rev-vdW-DF2//r²SCAN+rVV10 run on CuCl(110) facet, reaction Cu* + Cl* + HBr(g) → Cu vacancy + CuBr(g) + HCl(g) at a top Cu atom (originally bonded to 3 Cl), surface unit cell of 1.60 nm² (remark: r2SCAN+rVV10 missed its lab check on which materials etch; the whole slab distorted, so it may not be the real surface) finished: overall reaction energy per atom removed = 2.35 eV
rev-vdW-DF2//r²SCAN+rVV10 run on solid AlF3 [R-3c], etch reaction AlF3(s) + DME(g) → AlF3(DME)(g) (DME = 1,2-dimethoxyethane) (remark: only r2SCAN+rVV10 has a lab check's verdict) finished: overall reaction energy per atom removed = 1.35 eV
rev-vdW-DF2//r²SCAN+rVV10 run on ScF3(100) (6-fold coordinated site), reaction Sc* + 3 F* + Si(CH3)3(OCH3)(g) → Sc vacancy + ScF2(OCH3)(g) + SiF(CH3)3(g) at a top Sc atom (originally bonded to 6 F), surface unit cell of 1.62 nm² (remark: r2SCAN+rVV10 missed its lab check on which materials etch; includes a rearrangement of the surface; the vacancy's form may be peculiar to r2SCAN+rVV10) finished: overall reaction energy per atom removed = 4.30 eV
ωB97M-V//r²SCAN+rVV10 run on CaF2(111) facet, reaction Ca* + 2 F* + SiH4(g) → Ca vacancy + CaHF(g) + SiH3F(g) at a top Ca atom (originally bonded to 7 F), surface unit cell of 1.52 nm² (remark: r2SCAN+rVV10 missed its lab check on which materials etch) finished: overall reaction energy per atom removed = 7.66 eV
rev-vdW-DF2//r²SCAN+rVV10 run on F-terminated m-ZrO2(-111) (18.0 F nm⁻²), reaction Zr* + 4 F* + PEt3(g) → Zr vacancy + ZrF4(PEt3)(g) at a top Zr atom (originally bonded to 6 F; already out on the surface, 6.4 Å from its lattice site), restructured surface, 1.33 nm² supercell (remark: not checked against measurements; the surface has many rebuilt forms, and lower ones may exist; the surface is metastable, as it has a lower form) finished: overall reaction energy per atom removed = 1.17 eV
HSE06-D3(BJ)//r²SCAN+rVV10 run on solid CaO [Fm-3m], etch reaction CaO(s) + 2 HCl(g) + 2 CO(g) → CaCl2(CO)2(g) + H2O(g) (remark: only r2SCAN+rVV10 has a lab check's verdict) finished: overall reaction energy per atom removed = 0.26 eV
RPBE//r²SCAN+rVV10 run on solid FeF3 [R-3c], etch reaction FeF3(s) + 2 CH4(g) → FeF(CH3)2(g) + 2 HF(g) (remark: only r2SCAN+rVV10 has a lab check's verdict) finished: overall reaction energy per atom removed = 3.51 eV
rev-vdW-DF2//r²SCAN+rVV10 run on five-coordinate site of GaF3(01-12), reaction Ga* + 3 F* + 2 N2H4(g) → Ga vacancy + GaF3(N2H4)2(g) at a top Ga atom (originally bonded to 5 F), surface unit cell of 2.01 nm² (remark: not checked against measurements) finished: overall reaction energy per atom removed = 1.17 eV